At the PBEsol level, perovskite CaTiO3 with 1 La and 1 Na both substituting for Ca per 8 formula units (lowest-energy configuration found, zero stress, space group Pm) (remark: not checked against measurements) shows an ω_min of the optical phonons at Γ (40-atom cell, nonanalytic term excluded) of 64 cm-1 and an ω_max(Γ) (optical modes, 40-atom cell, no LO-TO splitting) of 804 cm-1.